DFT results

compound, symmetry, case, method, remark, result
O3 adsorbed on Ru(0001) precovered with 2.9 tmm per nm², -, "1.02 nm² cell, tmm: trimethylenemethane", rev-vdW-DF2, "the program warned about an electronic state; includes a transfer of charge that depends on the cell, and is probably overstated; an adsorbed state may be short-lived; only a state on top of the layer, and a chemisorbed one may have been missed; it may split as it lands", "r_max(O–O), adsorbate-internal bonds 1.33 Å"
V_P-F complex near the interface of Al2O3 on In-terminated InP(001), -, "2.0 Å into the InP from interface 1, the upper cation-terminated (001) face of InP against Al2O3", r²SCAN, one site in one model; includes a wider rearrangement of the stack; its depth differs with its charge; the same calculation in HSE06 missed its lab check, defect transition level (+2/0) above EV of InP 0.10 eV
Mo5Si3, I4/mcm, "W5Si3-type structure, in tension along [100], other stresses relaxed", r²SCAN, this method missed its lab check, ideal tensile strength (first maximum of the true stress) 25.1 GPa; σ_ideal/E 0.069
diamond (C), -, "Cu at an interstitial site, charge -2, 1 unpaired electron", HSE06 (partly with r2SCAN force constants) + T-matrix, "not checked against measurements; leaves out scattering by the defect's spin or reorientation; from a small supercell, whose images affect the defect strongly", "frequency of the lowest phonon-scattering resonance, sharp or broad, determined from scattering phase shifts 3.8 THz"
MoO2(acac)2 adsorbed on Mo(110) precovered with 5.7 CH3 per nm², -, "1.75 nm² cell, acac: acetylacetonate", rev-vdW-DF2, -, d_max(C-O) within the adsorbate 1.44 Å
amorphous gallium zinc oxide with an atomic Ga:Zn ratio of 2:1, -, "O atom (bonded to 2 Ga and 1 Zn; 2.80 Å from the defect) at an O vacancy holding one H (charge +1; as H on metal; the missing O was bonded to 2 Ga and 1 Zn; nearest metals Ga at 2.1 Å, Zn at 2.4 Å, Ga at 2.5 Å, Ga at 2.6 Å and Zn at 3.2 Å)", r²SCAN, "not checked against measurements; a learned potential made the glass; without the cell's charged background, about 0.2 eV higher per unit of positive charge; with the core hole its sign may differ", O 1s XPS binding energy shift (initial-state approximation) referenced to the mean of all O sites in the defect-free film 0.12 eV; initial-state O 1s core-level binding energy shift relative to the same atom in the defect-free structure 0.15 eV
HfO4Zr, Pc, "W replacing Hf next to H at an interstitial site, polar orthorhombic phase, Hf and Zr in alternate (001) planes, charge -2, spin 1/2, about C1 symmetry, nucleus: O with 1 Hf at 2.04 Å, 1 W at 2.06 Å, 1 Zr at 2.06 Å and 1 H at 2.20 Å, 2.06 Å from the atom with the most spin", PBEsol on HSE06 geometries, -, ¹⁷O isotropic hyperfine coupling constant 2.01 MHz; anisotropic part b of the ¹⁷O hyperfine interaction (A∥ = a_iso + 2b) -5.85 MHz; ¹⁷O NQCC -2.77 MHz; Voronoi spin population of the atom 0.048 electrons
α-Al2O3, R-3c, "Hf on Al's site next to Si on Al's site, charge -1, spin 1/2, about C3 symmetry, nucleus: Hf with 6 O at 1.99 to 2.22 Å, part of the defect, 2.66 Å from the atom with the most spin", r2SCAN on HSE06 geometries, this charge is never the stable one; the isotropic part lacks core polarization, ¹⁷⁷Hf isotropic hyperfine parameter a_iso 25.4 MHz; ¹⁷⁷Hf anisotropic hyperfine parameter b (A∥ = a + 2b) 1.32 MHz
"silanol-terminated SiO2 (α-cristobalite, (101) face) with 4.9 single ≡Si–OH sites per nm²", -, "I atom (in HIOSb; bonded to Sb; accepting an H bond from O) of the adsorbed product of the step O-SbI2* + H2O → O-SbI(OH)* + HI (earlier: SbI3 binds at O-H and loses I as HI), coverage 0.61 per nm²", r2SCAN+rVV10, the product may have lower forms, I–Sb bond length 2.78 Å; H···A distance as acceptor A in O–H···A 2.89 Å; vertical distance above the highest heavy atom of the adsorbate-free surface 2.3 Å
AlAs8Ga7, F-43m, "Li replacing Ga, an ordered alloy, on the 24g site with 4 As neighbours at a mean 2.46 Å", r²SCAN, -, "minimum Li–As interatomic distance in charge state -2 2.40 Å; off-center distance of the Li dopant, charge state -2 0.07 Å"
Si2Ti, Cmcm, "free-standing wire, 1.04 nm across and running along [100],, 21 atoms per repeat, as Ti7Si14", r²SCAN, -, "g(EF), electronic density of states per atom at the Fermi level 0.317 states/(eV atom)"
amorphous In-Zn oxide (In:Zn = 1:5), -, "O atom (of a hydroxyl; neighbours Zn at 1.95 Å (which has 4 O), Zn at 2.07 Å (4 O), Zn at 2.17 Å (4 O); H at 1.011 Å; 1.01 Å from the defect) at interstitial H (charge +1; as a hydroxyl; nearest metals Zn at 2.3 Å, Zn at 2.4 Å, Zn at 2.8 Å, Zn at 2.8 Å and Zn at 2.8 Å)", LAK on r2SCAN geometries, such values missed their lab check; a learned potential made the glass, oxygen-17 quadrupolar coupling C_Q -4.17 MHz; quadrupole asymmetry parameter η 0.50
the aqueous cleavage of the Si-N bond of SiF3-NHCH3 (a cluster model of SiCN) by F⁻, -, "3 further explicit waters, etchant at 1 mol/L, associative path", ωB97M-V/C-PCM//B3LYP-D4, "this method missed its lab check; in ωB97M-V/SMD it lies below a neighboring minimum, so is no barrier from that side", "ΔG of TS2 vs. separated reactants (Si–O formation, 25 °C) 9.2 kJ/mol; Gibbs free energy of TS3 (3 H transfers) relative to the separated reactants at 25 °C 4.5 kJ/mol"
SiH3Cl adsorbed at 5.7 CO nm⁻² precoverage on the Ni-terminated δ-Ni2Si(100) surface (axes b<a<c), -, 1.05 nm² cell, RPBE//rev-vdW-DF2, "the same calculation in rev-vdW-DF2 missed its lab check on clean surfaces; the layer rearranges into a higher form than its reference, and a lower one may exist; it may split as it lands", "adsorption energy, with more negative values meaning stronger binding -0.47 eV; ΔΔE_ads vs. clean surface (positive = weaker binding) 0.60 eV"
glassy Ga2O3, -, "reaction Ga-O + H2S → Ga-SH + H-O of one molecule with one Ga-O bond, at one 1.85 Å bond picked as typical, with the attacked Ga bonded to 5 O, and the leaving O to 2 Ga at an angle of 126° to the bond, at the transition state", r2SCAN+rVV10, a learned potential made the glass; other bonds change too; the attacked bond doesn't fully break, q_Bader(attacked Ga) 1.98 e; QTAIM charge of the leaving O atom -1.25 e; QTAIM charge of the molecule's S atom -0.20 e; Bader charge of the transferred hydrogen 0.23 e
amorphous In-Ga-Zn oxide (In:Ga:Zn = 4:1:1), -, "In atom (bonded to 6 O; 3.97 Å from the defect) at an O vacancy holding one H (charge +1; as H on metal; the missing O was bonded to 2 In and 1 Ga; nearest metals Ga at 1.7 Å, In at 2.4 Å, In at 2.6 Å, In at 3.3 Å and In at 3.6 Å)", r²SCAN, "such values missed their lab check, which had only other elements; a learned potential made the glass", ¹¹⁵In quadrupole coupling C_Q (eQV_zz/h) 282 MHz; quadrupole asymmetry parameter η 0.42